Q: What does scalar-relativistic r2SCAN give for an isolated system of two neutral magnesium atoms (lowest state found, head-on (180° c.m. scattering), c.m. energies) (remark: not checked against measurements)?
A: The distance of closest approach (at 1 eV) is 2.399 Å, the distance of closest approach (at 3 eV) is 2.007 Å, the distance of closest approach (at 10 eV) is 1.479 Å, the distance of closest approach (at 30 eV) is 1.080 Å, the distance of closest approach (at 100 eV) is 0.796 Å and the distance of closest approach (at 300 eV) is 0.572 Å.

Task: estimate the scalar-relativistic PBE0 result for a neutral Fe atom interacting with a neutral Cd atom in vacuum (lowest state found, head-on (180° c.m. scattering), c.m. energies) (remark: not checked against measurements).
Answer: distance of closest approach (at 1 eV) 2.153 Å, distance of closest approach (at 3 eV) 1.927 Å, distance of closest approach (at 10 eV) 1.653 Å, distance of closest approach (at 30 eV) 1.385 Å, distance of closest approach (at 100 eV) 1.084 Å and distance of closest approach (at 300 eV) 0.832 Å

Task: estimate the scalar-relativistic PBE0 result for a neutral F atom interacting with a neutral Na atom in vacuum (lowest state found, head-on (180° c.m. scattering), c.m. energies) (remark: not checked against measurements).
Answer: distance of closest approach (at 1000 eV) 0.3059 Å and distance of closest approach (at 3000 eV) 0.1751 Å

Task: estimate the scalar-relativistic CCSD(T) result for a neutral Cu atom interacting with a neutral Mo atom in vacuum (lowest state found, head-on (180° c.m. scattering), c.m. energies) (remark: not checked against measurements; less sure, as one determinant describes the pair poorly).
Answer: distance of closest approach (at 3 eV) 1.747 Å, distance of closest approach (at 10 eV) 1.534 Å, distance of closest approach (at 30 eV) 1.299 Å and distance of closest approach (at 100 eV) 1.037 Å

Task: estimate the scalar-relativistic r2SCAN result for a neutral Fe atom interacting with a neutral Sn atom in vacuum (lowest state found, head-on (180° c.m. scattering), c.m. energies) (remark: not checked against measurements).
Answer: distance of closest approach (at 1 eV) 1.892 Å, distance of closest approach (at 3 eV) 1.796 Å, distance of closest approach (at 10 eV) 1.605 Å, distance of closest approach (at 30 eV) 1.374 Å, distance of closest approach (at 100 eV) 1.103 Å and distance of closest approach (at 300 eV) 0.851 Å

Task: estimate the scalar-relativistic ωB97M-V result for an isolated pair of neutral Be and Ca atoms (lowest electronic state found, head-on collision, by centre-of-mass energy) (remark: not checked against measurements).
Answer: distance of closest approach (at 1 eV) 2.435 Å, distance of closest approach (at 3 eV) 1.908 Å, distance of closest approach (at 10 eV) 1.306 Å, distance of closest approach (at 30 eV) 0.987 Å, distance of closest approach (at 100 eV) 0.704 Å and distance of closest approach (at 300 eV) 0.4607 Å

Q: What does scalar-relativistic PBE0 give for an isolated pair of neutral Zr and Sb atoms (lowest electronic state found, head-on collision, by centre-of-mass energy) (remark: not checked against measurements)?
A: The distance of closest approach (at 1000 eV) is 0.701 Å and the distance of closest approach (at 3000 eV) is 0.4965 Å.

Task: estimate the scalar-relativistic PBE0 result for a neutral K atom interacting with a neutral Rh atom in vacuum (lowest state found, head-on (180° c.m. scattering), c.m. energies) (remark: not checked against measurements).
Answer: distance of closest approach (at 1 eV) 1.828 Å, distance of closest approach (at 3 eV) 1.687 Å, distance of closest approach (at 10 eV) 1.496 Å, distance of closest approach (at 30 eV) 1.281 Å, distance of closest approach (at 100 eV) 1.022 Å and distance of closest approach (at 300 eV) 0.803 Å

Task: estimate the scalar-relativistic ωB97M-V result for an isolated pair of neutral Ni and Y atoms (lowest electronic state found, head-on collision, by centre-of-mass energy) (remark: not checked against measurements).
Answer: distance of closest approach (at 1000 eV) 0.597 Å and distance of closest approach (at 3000 eV) 0.4156 Å

Task: estimate the scalar-relativistic ωB97M-V result for a neutral N atom interacting with a neutral Cs atom in vacuum (lowest state found, head-on (180° c.m. scattering), c.m. energies) (remark: not checked against measurements).
Answer: distance of closest approach (at 1000 eV) 0.4603 Å and distance of closest approach (at 3000 eV) 0.2953 Å

Q: What does scalar-relativistic ωB97M-V give for a neutral Rh atom interacting with a neutral Au atom in vacuum (lowest state found, head-on (180° c.m. scattering), c.m. energies) (remark: not checked against measurements)?
A: The distance of closest approach (at 1 eV) is 1.983 Å, the distance of closest approach (at 3 eV) is 1.889 Å, the distance of closest approach (at 10 eV) is 1.708 Å, the distance of closest approach (at 30 eV) is 1.488 Å, the distance of closest approach (at 100 eV) is 1.219 Å and the distance of closest approach (at 300 eV) is 0.977 Å.

Task: estimate the scalar-relativistic MP2 result for a neutral Be atom interacting with a neutral N atom in vacuum (lowest state found, head-on (180° c.m. scattering), c.m. energies) (remark: not checked against measurements).
Answer: distance of closest approach (at 1000 eV) 0.1701 Å and distance of closest approach (at 3000 eV) 0.0837 Å

Task: estimate the scalar-relativistic PBE0 result for a neutral Sc atom interacting with a neutral Tc atom in vacuum (lowest state found, head-on (180° c.m. scattering), c.m. energies) (remark: not checked against measurements).
Answer: distance of closest approach (at 1000 eV) 0.578 Å and distance of closest approach (at 3000 eV) 0.3972 Å

Task: estimate the scalar-relativistic LDA result for a neutral He atom interacting with a neutral Y atom in vacuum (lowest state found, head-on (180° c.m. scattering), c.m. energies) (remark: not checked against measurements).
Answer: distance of closest approach (at 1 eV) 1.719 Å, distance of closest approach (at 3 eV) 1.477 Å, distance of closest approach (at 10 eV) 1.198 Å, distance of closest approach (at 30 eV) 0.923 Å, distance of closest approach (at 100 eV) 0.643 Å and distance of closest approach (at 300 eV) 0.4379 Å

Q: What does scalar-relativistic ωB97M-V give for an isolated pair of neutral Nb and W atoms (lowest electronic state found, head-on collision, by centre-of-mass energy) (remark: not checked against measurements; lacks spin-orbit coupling, which matters here)?
A: The distance of closest approach (at 1 eV) is 1.681 Å, the distance of closest approach (at 3 eV) is 1.626 Å, the distance of closest approach (at 10 eV) is 1.513 Å, the distance of closest approach (at 30 eV) is 1.360 Å and the distance of closest approach (at 100 eV) is 1.147 Å.

Q: What does scalar-relativistic CCSD(T) give for an isolated pair of neutral Te and Re atoms (lowest electronic state found, head-on collision, by centre-of-mass energy) (remark: not checked against measurements; lacks spin-orbit coupling, which matters here)?
A: The distance of closest approach (at 1 eV) is 2.010 Å, the distance of closest approach (at 3 eV) is 1.924 Å, the distance of closest approach (at 10 eV) is 1.757 Å, the distance of closest approach (at 30 eV) is 1.544 Å and the distance of closest approach (at 100 eV) is 1.265 Å.